Simulation summary

We ran DFT (r2SCAN) on an O atom (bonded to 3 In; 2.99 Å from the defect) at an O vacancy (charge 0; the missing O was bonded to 4 In; nearest metals In at 1.9 Å, In at 2.3 Å, In at 2.5 Å, In at 2.7 Å and Zn at 3.1 Å) in amorphous In-Zn-O with In:Zn = 5:1 (remark: not checked against measurements; a learned potential made the glass; it may ionize in a larger cell; with the core hole its sign may differ) and found that its initial-state ΔBE(O 1s) vs. the O mean in the defect-free film is 0.05 eV and its O 1s binding energy shift without final-state effects, relative to the same atom in the absence of the defect is 0.21 eV. When an O atom (bonded to 2 In, 1 Ga and 1 Zn; 3.54 Å from the defect) at an O vacancy (charge +2; the missing O was bonded to 3 Ga; nearest metals Ga at 2.4 Å, Ga at 2.7 Å, Ga at 2.9 Å, Ga at 3.3 Å and Ga at 3.5 Å) in amorphous In-Ga-Zn-O (In:Ga:Zn = 1:4:1) is calculated with DFT (r2SCAN) (remark: not checked against measurements; a learned potential made the glass; without the cell's charged background, about 0.2 eV higher per unit of positive charge; with the core hole its sign may differ), the initial-state ΔBE(O 1s) vs. the O mean in the defect-free film is 0.32 eV and the O 1s binding energy shift without final-state effects, relative to the same atom in the absence of the defect is 0.03 eV. When an O atom (bonded to 3 Ga; 3.17 Å from the defect) at an O vacancy holding one H (charge -1; as H on metal; the missing O was bonded to 3 Ga; nearest metals Ga at 1.9 Å, Ga at 2.1 Å, Ga at 2.2 Å, Ga at 3.2 Å and Ga at 3.3 Å) in amorphous In-Ga-O with In:Ga = 1:5 is calculated with DFT (r2SCAN) (remark: not checked against measurements; a learned potential made the glass; metals trap two of the electrons, and in HSE06 such forms are almost never as stable as charge +1; without the cell's charged background, about 0.2 eV higher per unit of positive charge; with the core hole its sign may differ), the initial-state ΔBE(O 1s) vs. the O mean in the defect-free film is -0.39 eV and the O 1s binding energy shift without final-state effects, relative to the same atom in the absence of the defect is -0.27 eV. We ran DFT (r2SCAN) on an O atom (bonded to 1 Ga and 3 Zn; 2.76 Å from the defect) at an O vacancy with one H 3.9 Å away (charge -1; as H on metal; the missing O was bonded to 1 Ga and 3 Zn; the metals nearest to the vacant site are Zn at 1.5 Å, Zn at 1.6 Å, Zn at 1.8 Å, Zn at 2.0 Å and Zn at 3.3 Å) in amorphous Ga-Zn-O with Ga:Zn = 1:2 (remark: not checked against measurements; a learned potential made the glass; metals trap two of the electrons, and in HSE06 such forms are almost never as stable as charge +1; without the cell's charged background, about 0.2 eV higher per unit of positive charge; with the core hole its sign may differ) and found that its initial-state ΔBE(O 1s) vs. the O mean in the defect-free film is 0.52 eV and its O 1s binding energy shift without final-state effects, relative to the same atom in the absence of the defect is 0.34 eV. When an O atom (bonded to 2 Ga and 2 Zn; 3.07 Å from the defect) at interstitial H (charge -1; as H on metal; nearest metals Ga at 1.6 Å, Zn at 2.5 Å, Zn at 3.0 Å, Zn at 3.1 Å and Zn at 3.2 Å) in amorphous Ga-Zn-O with Ga:Zn = 2:1 is calculated with DFT (r2SCAN) (remark: not checked against measurements; a learned potential made the glass; usually not the lowest form at this charge; without the cell's charged background, about 0.2 eV higher per unit of positive charge; with the core hole its sign may differ), the initial-state ΔBE(O 1s) vs. the O mean in the defect-free film is 0.14 eV and the O 1s binding energy shift without final-state effects, relative to the same atom in the absence of the defect is 0.19 eV. We ran DFT (r2SCAN) on an O atom (bonded to 4 In; 2.73 Å from the defect) at an O vacancy holding one H (charge +1; as H on metal; the missing O was bonded to 4 In; nearest metals In at 2.1 Å, In at 2.1 Å, In at 2.4 Å, In at 2.5 Å and Ga at 3.4 Å) in amorphous In-Ga-O with In:Ga = 2:1 (remark: not checked against measurements; a learned potential made the glass; without the cell's charged background, about 0.2 eV higher per unit of positive charge; with the core hole its sign may differ) and found that its initial-state ΔBE(O 1s) vs. the O mean in the defect-free film is 0.12 eV and its O 1s binding energy shift without final-state effects, relative to the same atom in the absence of the defect is 0.33 eV. We ran DFT (r2SCAN) on an O atom (bonded to 2 Ga and 1 Zn; 3.92 Å from the defect) at interstitial H (charge +1; as a hydroxyl; nearest metals Ga at 2.3 Å, Ga at 2.5 Å, Zn at 2.6 Å, Ga at 2.6 Å and Zn at 3.1 Å) in amorphous Ga-Zn-O with Ga:Zn = 5:1 (remark: not checked against measurements; a learned potential made the glass; without the cell's charged background, about 0.2 eV higher per unit of positive charge; with the core hole its sign may differ) and found that its initial-state ΔBE(O 1s) vs. the O mean in the defect-free film is 0.43 eV and its O 1s binding energy shift without final-state effects, relative to the same atom in the absence of the defect is 0.57 eV. We ran DFT (r2SCAN) on an O atom (bonded to 2 Ga and 1 Zn; 2.96 Å from the defect) at an O vacancy holding one H (charge -1; as H on metal; the missing O was bonded to 1 Ga and 3 Zn; nearest metals Ga at 1.8 Å, Zn at 2.6 Å, Zn at 2.6 Å, Zn at 2.7 Å and Ga at 2.8 Å) in amorphous Ga-Zn-O with Ga:Zn = 1:1 (remark: not checked against measurements; a learned potential made the glass; metals trap two of the electrons; includes a lasting rearrangement of the glass; without the cell's charged background, about 0.2 eV higher per unit of positive charge; with the core hole its sign may differ) and found that its initial-state ΔBE(O 1s) vs. the O mean in the defect-free film is 0.01 eV and its O 1s binding energy shift without final-state effects, relative to the same atom in the absence of the defect is 0.20 eV. We ran DFT (r2SCAN) on an O atom (bonded to 1 In, 1 Ga and 1 Zn; 2.86 Å from the defect) at an O vacancy (charge +2; the missing O was bonded to 2 In, 1 Ga and 1 Zn; nearest metals In at 2.4 Å, In at 2.5 Å, Ga at 2.6 Å, Zn at 2.9 Å and Zn at 3.0 Å) in amorphous In-Ga-Zn-O (In:Ga:Zn = 3:2:1) (remark: not checked against measurements; a learned potential made the glass; without the cell's charged background, about 0.2 eV higher per unit of positive charge; with the core hole its sign may differ) and found that its initial-state ΔBE(O 1s) vs. the O mean in the defect-free film is 0.18 eV and its O 1s binding energy shift without final-state effects, relative to the same atom in the absence of the defect is 0.11 eV. When an O atom (bonded to 1 In and 2 Ga; 2.42 Å from the defect) at interstitial H (charge +1; as a hydroxyl; nearest metals Ga at 2.4 Å, Ga at 2.5 Å, Ga at 2.6 Å, In at 2.8 Å and Zn at 2.8 Å) in amorphous In-Ga-Zn-O (In:Ga:Zn = 2:3:1) is calculated with DFT (r2SCAN) (remark: not checked against measurements; a learned potential made the glass; without the cell's charged background, about 0.2 eV higher per unit of positive charge; with the core hole its sign may differ), the initial-state ΔBE(O 1s) vs. the O mean in the defect-free film is 0.02 eV and the O 1s binding energy shift without final-state effects, relative to the same atom in the absence of the defect is 0.03 eV. When an O atom (bonded to 4 In; to 3 In without the defect; 3.74 Å from the defect) at an O vacancy holding one H (charge -1; as H on metal; the missing O was bonded to 1 In and 3 Ga; nearest metals Ga at 1.4 Å, Ga at 2.0 Å, Ga at 2.3 Å, In at 3.1 Å and Ga at 3.3 Å) in amorphous In-Ga oxide (In:Ga = 1:2) is calculated with DFT (r2SCAN) (remark: not checked against measurements; a learned potential made the glass; metals trap two of the electrons, and in HSE06 such forms are almost never as stable as charge +1; without the cell's charged background, about 0.2 eV higher per unit of positive charge; with the core hole its sign may differ), the initial-state ΔBE(O 1s) vs. the O mean in the defect-free film is -0.42 eV and the O 1s binding energy shift without final-state effects, relative to the same atom in the absence of the defect is 0.12 eV.